Cs$_{3}$CoZn$_{2}$F$_{9}$ [P6$_{3}$/mmc, #194] was studied in r²SCAN, where its magnetic moment equals 0.20 μB per atom.
Within rev-vdW-DF2, Zn$_{2}$SeS [P-4m2, #115] is found to have an elastic constant C33 of 88.02 GPa, an elastic constant C44 of 39.42 GPa, a Poisson's ratio (Hill average) of 0.308, a longitudinal speed of sound in a polycrystal of 4.729 km/s, a transverse speed of sound in a polycrystal of 2.491 km/s and an elastic Debye temperature of 297.3 K.
Within LAK, RuCo$_{4}$Si$_{10}$ [R-3m, #166] (uniaxial strain ε = -3% along [0001]) is found to have a theoretical band gap of 0.00 eV.
Within MEAM (force field), moissanite-6H (carborundum) (uniaxially strained by +1% along [11-20], zero transverse strain) is found to have an energy relative to the unstrained cell of 1.386 meV/atom and a uniaxial stress, positive in tension of 4.252 GPa.
Within GGA-PBE, an atomically thin sheet of molybdenum(IV) telluride (both in-plane lattice constants changed by +3%) is found to have a work function of 4.64 eV.
Measurements on InN (P63mc) find a band gap of 0.7 eV (300 K, direct). indium mononitride was studied in HSE, where its theoretical smallest direct gap equals 0.506 eV.
scandium(III) nitride [P6$_{3}$/mmc, #194] (+3.38% shear deformation between [0001] and [1-100]) was studied in DFT-LDA, where its mean distance to the nearest neighbour equals 2.117 Å, its shortest distance from N to its first shell of neighbours equals 2.117 Å and its longest distance from N to its first shell of neighbours equals 2.212 Å.
GeSiO4 [Cmmm] (+3% uniaxial strain along [100]) was studied in PBE0, where its theoretical smallest direct gap equals 5.518 eV.